layered LiMoO2 (space group R-3m), (10-10) surface, 6.4 Å film
functional: BEEF-vdW
calculated band gap: 0.00 eV

MgScAu2 (space group P63/mmc), (11-20) surface, 11.3 Å film
functional: r2SCAN
density of states within about 0.2 eV of the Fermi level: 0.725 states/eV per atom

Na3Ba3As2Bi (space group P-62m)
functional: PET-OMat-S (machine-learned potential)
elastic constant C44: 22.10 GPa
Poisson's ratio (Hill average): 0.215
longitudinal speed of sound in a polycrystal: 3.373 km/s
transverse speed of sound in a polycrystal: 2.034 km/s
elastic Debye temperature: 208.7 K

Hf3NbN4 (space group R-3m), (11-20) surface, 7.9 Å film
functional: optPBE-vdW
work function: 3.97 eV

In4GaP4Sb (space group Imm2)
functional: PBEsol
lattice constant a: 4.181 Å
lattice constant b: 4.183 Å
lattice constant c: 29.62 Å
density: 4.967 g/cm³
mean distance to the nearest neighbour: 2.534 Å
shortest distance between two atoms: 2.429 Å

Mg2HfZrRh4 (space group P4/mmm), neutral Mg vacancy defect (VMg) (site 1 of 2), 32-atom cell, from the pure elements
functional: PBEsol
formation energy: 2.63 eV

TiMo5IrAg (space group Pmm2), neutral Ag vacancy, 32-atom cell, from the pure elements
functional: r2SCAN
formation energy: 1.45 eV

HfTa3Si2 (space group Fmm2)
functional: PBEsol
density of states within about 0.2 eV of the Fermi level: 0.567 states/eV per atom